{"compound": "hydroxylated monoclinic HfO2(-111), with 2.3 terminal OH and 2.3 bridging OH per nm²", "system": "reaction OH* + aniline → NHPh* + H2O (surface group's replacement), 1.31 nm² cell", "method": "r2SCAN+rVV10", "length of the new Hf-N bond in the product [Å]": 2.11}